Computed values

- WSn2 (P6222), (0001) surface, 12.5 Å film: r²SCAN E$_{vac}$ − E$_F$ 4.17 eV
- SnSiO4 (I-4), (100) surface, 5.3 Å film: HSEsol theoretical minimum direct band gap 4.370 eV
- Sc$_2$InAlGaN$_5$ (C2/m, No. 12): GGA-PBEsol hole effective mass m$_h$* harmonically averaged over directions 0.665 m₀, formation energy referenced to the R$\bar{3}$m phases of Sc$_2$InAl$_2$N$_5$ and Sc$_2$InGa$_2$N$_5$ 3.303 meV/atom
- ferroelectric LiNbO$_3$ (R3c, No. 161), (11$\bar{2}$0) surface plane, film 5.1 angstroms in thickness: GGA-PBE theoretical minimum direct band gap 3.506 eV [expt.: bulk LiNbO3 (R3c): smallest direct gap 4.3 eV (single crystal, 298 K, direct transition)]
- Mo$_3$SnTe$_8$ (Pm, No. 6), two-dimensional (2D) nanosheet, thickness 1 layer: PBE+D3(BJ) (remark: doubtful) E$_{vac}$ − E$_F$ 4.53 eV
- BiSbTe$_3$ (R3m, No. 160), two-dimensional (2D) nanosheet, thickness 1 layer: vdW-DF EA 4.16 eV
- Ag$_2$Li$_4$BiSb (P4/nmm, No. 129), neutral V$_\text{Ag}$ (next to 8 Li and 4 Sb), 32-atom supercell, referenced to the pure elements: GGA-PBEsol energy of formation 0.24 eV
- Ga$_4$Te$_2$SeS (Cm, No. 8): r²SCAN+D3(BJ) bulk modulus B 28 GPa